Calculated properties

formula	space group	system	method	remark	result
K2PbHfSe4	P2/m	Ta substituting for Hf, 1 in 4	LDA	doubtful: the moment doesn't fit the electron count, so bands are partly filled on this k-mesh	net spin moment of the cell 0.744 μB; largest spin moment on one atom 0.345 μB
RuNi$_8$	I4/mmm	$\mathrm{Ru_{Ni}}^{0}$ center (next to 11 Ni and 1 Ru), 27-atom simulation cell	r²SCAN	-	mean outward shift of the defect site's first shell of neighbours 0.017 Å; largest shift of a host atom 0.021 Å
cinnabar-type CdTe	P3121	Hg substituting for Cd, 1 in 12	r²SCAN	-	lattice constant a 4.563 Å; lattice constant c 10.47 Å; mean distance from the doped site to its 4 nearest neighbours 2.884 Å; change in volume per atom 0.074 %
Ti$_2$NbAl$_3$	P$\bar{3}$m1	(10$\bar{1}$0) surface, 7.8-Å-thick slab	optB88-vdW	-	density of states within about 0.2 eV of the Fermi level 0.879 states/eV per atom
Na$_2$CdGeO$_4$	I$\bar{4}$	$\mathrm{Ge_{Cd}}^{0}$ center, 40-atom supercell, referenced to the pure elements	r²SCAN+D3(BJ)	-	formation energy 0.89 eV
B20 PtAl	P213	Pd substituting for Al, 1 in 16	PBEsol	-	density of states within about 0.4 eV of the Fermi level 0.330 states/eV per atom
Fe2TmSi2	I4/mmm	-	MS-B86bl	doubtful	formation energy -0.51 eV per atom
ordered In$_{0.25}$Al$_{0.5}$Ga$_{0.25}$As$_{0.5}$P$_{0.5}$	Pmm2	-	GFN1-xTB (tight binding)	-	volume 22.8 Å³ per atom
PdNiGa	P4/nmm	-	PBEsol+DMFT	-	largest lasting moment of a d shell in the paramagnet 0.120 μB; largest instantaneous moment of a d shell 0.986 μB
ordered Mg$_{0.25}$Cd$_{0.125}$Hg$_{0.625}$S	I$\bar{4}$2m	-	PET-MAD-S 1.6 (machine-learned potential)	-	bulk modulus 56 GPa
In3Se2	R-3m	S substituting for Se, 1 in 14	PBEsol+D3(BJ)	-	density of states within about 0.4 eV of the Fermi level 0.267 states/eV per atom
Y$_6$BiSe$_5$	C2/m	$\mathrm{Vac_{Se}}^{0}$ center (site 1 of 3), 36-atom simulation cell	PBEsol	-	density of states within about 0.4 eV of the Fermi level 0.487 states/eV per atom
paratellurite (TeO2)	-	gold substitutional on tellurium, 1 of 8 replaced	revTPSS	doubtful: it includes the strain energy of another functional's geometry	substitution energy 4.30 eV
NiAgAl$_2$	P4/mmm	-	MACE-MPA-0 (machine-learned potential)	-	volume 14.1 Å³ per atom
TaRuSi	P2$_1$/m	(0 1 0) surface, 7.4-Å-thick slab	vdW-DF2	doubtful: it includes the strain energy of another functional's geometry	surface energy 2.14 J/m²
Ti$_3$Cu$_2$Ga	P4/mmm	$\mathrm{Hg_{Ga}}$ center, 1-in-4 replacement	r²SCAN	-	lattice constant a 2.808 Å; lattice constant c 11.25 Å; mean distance from the doped site to its 12 nearest neighbours 2.832 Å; change in volume per atom 1.855 %